Computed values

formula & space group & system & functional & remark & surface energy per unit area [J m⁻²] \\
\hline
Na2CeO3 & C2/c & (13-3) surface & r2SCAN meta-GGA & - & 0.61 \\
Ni2BeSi(10-2) slab & No. 4 & no spin & r2SCAN meta-GGA & - & 2.14 \\
BiRu2O7 & I212121 & (010) surface & r2SCAN meta-GGA & perhaps lowered by a distortion & 0.39 \\
MnFe2O4(001) slab & No. 63 & - & r²SCAN+U & - & 1.08 \\
CoPd5Si3(010) slab & No. 38 & no spin & DFT (PBEsol) & - & 1.61 \\
Ti11CrAl6N6(2-1-11) slab & No. 157 & - & r2SCAN meta-GGA & - & 2.01 \\
NbO(100) slab & No. 221 & - & r2SCAN meta-GGA & - & 1.67 \\
FeBeSi(111) slab & No. 43 & no spin & r2SCAN meta-GGA & may be polar & 2.79 \\
LaMoO3 & Pnma & (001) surface & r2SCAN meta-GGA & may be polar & 1.61 \\
ZnAl2S4(211) slab & No. 82 & - & r2SCAN meta-GGA & - & 0.75 \\
Mn4Pt2Zn2C(100) slab & No. 123 & - & r2SCAN meta-GGA & - & 1.60 \\
chalcopyrite ZnSnAs2 & I-42d & (101) surface & r²SCAN+rVV10 & may be polar & 0.93 \\